gaseous FeH, name: iron monohydride by ωB97M-V without VV10//ωB97X-D3(BJ) (remark: not checked against measurements) => mean static electronic polarisability 8.41 Å³
substitutional fluorine impurity (F_O) in amorphous In-Ga-Zn-O of composition In:Ga:Zn = 1:2:1, oxygen site, nearest neighbors in the defect-free cell: Zn 1.99 Å, In 2.16 Å, Ga 2.18 Å, In 2.23 Å by r²SCAN (remark: a learned potential made the glass; not checked against measurements; one site in one model; includes a lasting rearrangement of the glass) => transition level (-1/+1) below Ec -0.70 eV
asymmetric (-1 0 2)/(0 2 -1) GB (θ = 113°) in NiSi with the MnP structure by PBEsol + Landauer transport (remark: the same calculation in r2SCAN missed its lab check on pure metals' clean boundaries) => AR 2.09 fΩ m², mean reflection coefficient for electrons arriving from the (-1 0 2) grain 54.9 %, mean reflection coefficient for electrons arriving from the (0 2 -1) grain 54.0 %, Landauer–Büttiker conductance per unit area 0.2609 ×10¹⁵ S/m²
N on O's site in amorphous Ga2O3, charge +1, as N bonded to an O, with O bonded to Ga at 1.88 Å, and N bonded to Ga at 1.88 Å, Ga at 1.96 Å, Ga at 1.97 Å by r²SCAN (remark: a learned potential made the glass) => r(O–N) 1.494 angstrom, highest defect-mode frequency in the harmonic, fixed-host approximation 855 cm^-1, atoms-in-molecules (AIM) charge on that oxygen atom -0.88 e, atoms-in-molecules (AIM) charge on that nitrogen atom -0.92 e